Crystal & Space group & Case & Theory & Remark & Result \\
\hline
4H-SiC & P63mc & F on C's site next to N on C's site, 4H polytype, charge -1, spin 1/2, on the hexagonal site of C and the quasi-cubic site of C, about C1 symmetry & DD-PBE0 on HSE06 geometries & - & integrated spin density summed over all C sites 0.27 electrons; integrated spin density summed over all F sites 0.03 electrons; integrated spin density summed over all N sites 0.00 electrons; integrated spin density summed over all Si sites 0.70 electrons \\
gaseous WCl & - & name: tungsten monochloride & binary-encounter-Bethe (BEB) theory on Hartree-Fock orbitals with an ωB97M-V threshold & not checked against measurements; its ionization threshold is unsure; Hartree-Fock's electronic state may differ from DFT's & Maxwellian-averaged ionization rate coefficient at an electron temperature of 2 eV 5.9e-16 m³/s; Maxwellian-averaged ionization rate coefficient at an electron temperature of 3 eV 3.8e-15 m³/s; Maxwellian-averaged ionization rate coefficient at an electron temperature of 5 eV 2e-14 m³/s; Maxwellian-averaged ionization rate coefficient at an electron temperature of 10 eV 8.3e-14 m³/s \\
adsorbate-free Ru (0001) facet & - & C atom (bonded to H and 2 C, and to Ru of the surface; one of 5 alike) of intact adsorbed benzaldehyde, coverage 0.99 per nm² & r²SCAN on r²SCAN+rVV10 geometries & - & Bader effective charge of carbon in the ground state -0.09 e; Bader charge on C in the core-hole state, including the charge of the hole -1.22 e; core-hole-induced increase in the adsorbate's Bader electron count (overestimates CT) 0.86; spread of initial-state C 1s binding-energy shifts over like sites (maximum minus minimum) 0.73 eV \\
the reaction Al(CH3)3Cl* → Al(CH3)3* + Cl* on Al/Ir-terminated IrAl(110) & - & - & harmonic transition-state theory on RPBE//rev-vdW-DF2 & a bond is so stretched that an adsorbate may be little more than its pieces; further bonds break past the saddle & log10 of the reverse rate coefficient in s⁻¹ per surface site at 300 °C, for unit coverages of the reacting species 4.6 \\
monoclinic HfO2 & P21/c & Mg on Hf's site & HSE06 hybrid DFT & this charge state isn't settled & minimum Mg–O interatomic distance in charge state +2 1.98 angstrom; magnesium displacement from the lattice site in the +2 charge state 0.36 angstrom; minimum Mg–O interatomic distance in charge state +1 2.02 angstrom; magnesium displacement from the lattice site in the +1 charge state 0.44 angstrom; minimum Mg–O interatomic distance in charge state 0 2.03 angstrom; magnesium displacement from the lattice site in the 0 charge state 0.23 angstrom \\
molybdenum (Mo) & Im-3m, cubic & F substituting for Mo in an off-center position & RPBE & not checked against measurements & formation energy relative to the most stable F site 0.00 eV \\
a 4-atom Cu cluster on hydroxylated α-Al2O3(0001), with 15.3 bridging OH per nm² & - & lowest form found, unreacted with the surface & DFT (PBEsol) & the same calculation in r2SCAN+rVV10 missed its lab check & island binding energy per atom with respect to well-separated adatoms (> 0 if bound) 1.31 eV; E_(N−1) + E1 − EN (adsorbed clusters and isolated adatom) 2.13 eV; ΔE per atom relative to bulk metal 1.83 eV; E_bind per atom, free-atom reference (positive = stable) 2.24 eV; reaction energy for dissociation into adsorbed fragments of 2 and 2 atoms 1.22 eV \\
adsorbate-free Cu (111) facet & - & Br atom (in Br2Sn; bonded to Sn, and to 3 Cu of the surface; one of 2 alike) of reacted SnBr4 (split into Br2Sn (on Cu) and 2 × Br (on Cu)), coverage 1.14 per nm² & r²SCAN ΔSCF on r²SCAN+rVV10 geometries & not checked against measurements; other products may be lower & Br 3d5/2 XPS chemical shift referenced to Br bonded to Sn in the free SnBr4 molecule after addition of the adsorbate-free surface's work function -2.48 eV; initial-state contribution to the Br 3d5/2 core-level shift relative to Br bonded to Sn in gas-phase SnBr4, with the work function of the adsorbate-free surface added 0.18 eV; core-hole screening part of the Br 3d5/2 CLS relative to Br bonded to Sn in an isolated SnBr4 molecule, with the pre-adsorption surface work function added to the binding energy -2.66 eV \\
amorphous-phase InGaZnO4 & - & Zn atom (bonded to 5 O; 3.82 Å from the defect) at an O vacancy holding one H (charge +1; as H on metal; the missing O was bonded to 2 In, 1 Ga and 1 Zn; nearest metals Ga at 1.7 Å, In at 2.4 Å, Zn at 2.6 Å, In at 2.8 Å and Zn at 3.2 Å) & r2SCAN meta-GGA & not checked against measurements; a learned potential made the glass; without the cell's charged background, about 0.2 eV higher per unit of positive charge; with the core hole its sign may differ & initial-state contribution to the Zn 1s binding energy shift from the average over Zn atoms in the defect-free film -0.04 eV; initial-state ΔBE(Zn 1s) vs. the same atom without the defect 0.11 eV \\
B-tantala & - & interstitial arsenic (As_{i}) & r2SCAN meta-GGA & - & Q_Bader(As), q = +5 2.90 e; Q_Bader(As), q = +3 1.83 e; Q_Bader(As), q = -1 0.17 e \\
near-interface N dangling bond back-bonded to two Si and one Ga for Si3N4 on polar GaN faces & - & 1.3 Å into the amorphous Si3N4 from interface 1, the Ga face, (0001), of GaN against Si3N4, total charge 0, reaction: N• + H2 → N-H + H & RPBE & one path at one site in one model; the start was held apart, and is no minimum; the H2 is bound to the site; the released atom ends up bonded, not free; not checked against measurements & reaction energy -0.44 eV \\
amorphous SiO2 with 4.1 OH per nm² & - & MoCl5 adsorbed on a full inhibitor layer of butylphosphonic acid (bound by BuPO3H2 + OH* → PC4H10O3* + H2O; 3.4 per nm²), 1.45 nm² cell, gas at 10 Pa & transition-state theory on rev-vdW-DF2//r²SCAN+rVV10 & not checked against measurements; one patch of a glass that a learned potential made; the slab has a lower form; with estimated vibrations & log10 of the fractional coverage of physisorbed or chemisorbed intact molecules in equilibrium with the gas at 400 °C, not counting reactions -9.6 \\
10-cation-layer α-Ga2O3(0001) slab (corundum, R-3c) in vacuum & - & indexed on a 5.0 × 5.0 × 13.4 Å cell, bare & PBEsol on r²SCAN+rVV10 geometries & not checked against measurements & surface energy σ (mean of both faces) 1.11 J m⁻²; energy relative to the bulk β (C2/m) phase 174.0 meV per cation; energy of the crystal that it was cut from relative to the bulk β (C2/m) phase 24.7 meV per cation; magnitude of the vacuum-level step across the film 0.00 eV \\
a-In-Zn-O (cation ratio In:Zn = 1:1) & - & O atom (bonded to 3 In and 1 Zn; 3.58 Å from the defect) at interstitial H (charge +1; as a hydroxyl; nearest metals Zn at 2.5 Å, Zn at 2.6 Å, Zn at 2.6 Å, Zn at 2.7 Å and Zn at 2.7 Å) & r2SCAN meta-GGA & not checked against measurements; a learned potential made the glass; the structure isn't a minimum in HSE06; includes a lasting rearrangement of the glass; without the cell's charged background, about 0.2 eV higher per unit of positive charge; with the core hole its sign may differ & initial-state contribution to the O 1s binding energy shift from the average over O atoms in the defect-free film 0.13 eV; initial-state ΔBE(O 1s) vs. the same atom without the defect 0.03 eV \\
germanium (Ge) & Fd-3m, cubic & in biaxial tension in (100), equal strains in the plane, free along its normal & r2SCAN meta-GGA & - & volume strain εV at 20% in-plane biaxial strain 8.8 % \\
the gas-phase reaction Ga(tBu)3 → GaH(tBu)2 + Me2C=CH2 & - & - & CCSD(T)//PBE0-D3(BJ) & the same calculation in ωB97M-V missed its lab check & single-step barrier height in enthalpy at 298 K 143.9 kJ mol⁻¹ \\
gaseous Ir(dmae) & - & name: (2-dimethylaminoethoxo)iridium & r²SCAN-D4//ωB97X-D3(BJ) & not checked against measurements & vertical ionisation energy (VIE) 6.06 eV; adiabatic ionisation potential (AIP) 5.95 eV; EA (vertical) 0.38 eV \\
Si(100)-(2×1), with one H on each dimer atom & - & etch step (*Si)2(*SiH)GeH + HCl(g) → (*Si)(*SiH)GeHCl + *SiH (HCl breaking the Ge-Si back bond; Ge in place of the reacting Si atom), 1.18 nm² cell & r²SCAN+rVV10 & - & r(Ge–Cl) for the newly formed bond, product 2.19 angstrom; r(Si–H) for the newly formed bond, product 1.48 angstrom \\
free-standing (110) slab of polar orthorhombic (Pca21) Hf0.5Zr0.5O2 with 8 cation layers & - & polar axis c, Hf and Zr in alternate planes, with 3 HCl taken up on each face per 37 Å² cell & r²SCAN+rVV10 & not checked against measurements & average bond length of surface OH bridging 3 metal atoms 2.25 angstrom; average net charge from Bader analysis of surface OH attached to 3 metal centers -0.69 e; mean surface M–(μ_1-H2O) distance 2.19 angstrom; mean QTAIM charge of surface H2O with 1 nearest-neighbour cation -0.01 e \\
bare Cu(111) versus methylated amorphous SiO2 (a model of SiOCH), with 2.8 Si-CH3 and 1.4 OH per nm² & - & initial uptake of bis(ethylcyclopentadienyl)ruthenium after the inhibitor pivalic acid (100 Pa; a layer with a one-molecule gap in each cell wherever it stays), precursor at 10 Pa & transition-state theory on optB88-vdW//r²SCAN+rVV10 (no better than guessing on published processes) & r2SCAN+rVV10 missed its lab check on sticking probabilities; first steps on ideal surfaces, not a film's selectivity; one patch of a glass that a learned potential made; the limits are for a further step that takes 1 s or no time; the slab may have a lower form; this approach missed its lab check on selectivity; uptake on Cu(111) is rough; uptake on SiOCH may be too high & lower bound on log10 of the ratio of uptake rates, Cu(111) to SiOCH, at 150 °C 5.7; upper end of the range of log10(rate on Cu(111) / rate on SiOCH) for uptake at 150 °C 9.4 \\
clean monoclinic WO3(001) & - & ordered monolayer of the carboxylic acid C11H5F17O2 (R-COOH → RCOO* + H*, R = 1H,1H,2H,2H-perfluorodecyl, H* on a surface anion), 1.84 molecules per nm², 1 per cell & optB88-vdW on rev-vdW-DF2 geometries & not checked against measurements; protons moved, so the layer isn't quite the equation's product & energy change per molecule on reaction of the gas with the uncoated surface (negative if energy is released) -2.51 eV \\
Ti_4 cluster on the clean distorted cubic TaN(100) surface & - & lowest heaped or upright form & DFT (PBEsol) & a soft, vacancy-free slab, unlike the real crystal & minimum Ti-Ti interatomic distance in the cluster 2.61 angstrom; shortest interatomic distance to N in the surface 1.96 angstrom; net atomic charge summed over the cluster, Bader method 1.62 e; ms of the cluster (Hirshfeld, net) 4.3 μB; energy to detach the cluster from the support with its shape held frozen (positive if bound) 8.62 eV \\
amorphous Si3N4, surface groups: 4.3 NH2/nm² + 4.3 NH/nm² & - & reaction [C5HF6O2]* + Ru(tmm)(CO)3 → [C5HF6O2]Ru(tmm)(CO)2* + CO (Ru(tmm)(CO)3 = tricarbonyl(trimethylenemethane)ruthenium) at a full inhibitor layer of hexafluoroacetylacetone (enol) (bound by Hhfac + NH2* → C5HO2F6* + NH3; 1.7 per nm²), less one molecule per cell,, 1.16 nm² cell & HSE06-D3(BJ)//r²SCAN+rVV10 & not checked against measurements; its edge-sharing tetrahedra may be unusually reactive; one patch of a glass that a learned potential made; the slab has a lower form & energy of the transition state with respect to the separated reactants 1.22 eV; ΔE‡ (from the adsorbed state) 2.04 eV; reaction energy before product desorption, relative to the separated reactants 0.70 eV; net reaction energy with reactants and products at infinite separation 0.94 eV \\
tungsten (W) & Im-3m, cubic & N–vacancy complex, N next to 5 W, including the vacancy's formation, N taken from NH3 with release of H2 & PBEsol on rescaled r²SCAN geometries & not checked against measurements & energy of solution ΔE_sol (ZPE not included) 3.22 eV; E_sol incl. r2SCAN ZPE 2.81 eV \\
an adatom of Ni on free-standing monolayer 2H-MoTe2 & - & - & dielectric-dependent range-separated hybrid r²SCAN & the same atoms are lower as another defect; such values missed their lab check & transition level ε(0/+) measured from the VBM 0.21 eV; transition level ε(0/+) measured down from the CBM 1.69 eV; CTL (+1/0) w.r.t. vacuum -5.18 eV \\
gas-phase dissociative ionization e⁻ + GeMe3(SiMe3) → GeMe2(SiMe3)⁺ + CH3 + 2 e⁻ & - & - & r²SCAN-D4//ωB97X-D3(BJ) & not checked against measurements & thermochemical threshold at 0 K 9.11 eV \\
solid Sn(tBu)Cl3 & - & molecular crystal, space group P21/m, 2 formula units per primitive cell & rev-vdW-DF2 & - & d_avg(Sn–Cl) 2.383 angstrom; d_avg(Sn–C) 2.256 angstrom; intermolecular d_min(Cl···H) 2.67 angstrom; intermolecular d_min(Cl···C) 3.70 angstrom; shortest intermolecular H···H distance 2.53 angstrom; intermolecular d_min(Sn···Cl) 3.88 angstrom \\
elementary step NH2* + O* ⟶ NH* + OH* on Ni-terminated δ-phase Ni2Si(100) (axes b < a < c) & - & - & r²SCAN+rVV10//rev-vdW-DF2 & the same calculation in rev-vdW-DF2 missed its lab check; a lower minimum lies just before the saddle & barrier height from the separately adsorbed reactants 0.88 eV \\
gaseous NH2Cl & - & name: chloroamine & ωB97X-D3(BJ) & - & centre-to-ligand N–H distance 1.016 angstrom; d(N–Cl) 1.733 angstrom; bond angle ∠(Cl–N–H) 105 °; bond angle ∠(H–N–H) 107 ° \\
Ga-site W near the a-SiO2/a-InGaZnO4 interface & - & 6.1 Å into the amorphous InGaZnO4 from interface 1 & HSE06 hybrid DFT & one site in one model; one charge is only metastable; the glass itself may hold the carrier; includes a wider rearrangement of the stack; an unsure charge correction; this method missed its lab check & thermodynamic transition level ε(+3/+2) relative to the valence band maximum of amorphous InGaZnO4 2.70 eV \\
dissociative electron attachment to gas-phase SbH2(NH2) forming NH2⁻ and SbH2 & - & - & r²SCAN-D4//ωB97X-D3(BJ) & not checked against measurements & thermochemical threshold at 0 K 1.83 eV \\
Mn on W's site in free-standing monolayer 2H-WS2 & - & - & dielectric-dependent range-separated hybrid r²SCAN & - & most stable charge state for EF at midgap 0.00 e; most positive stable charge state 1 e; most negative stable charge state -1 e \\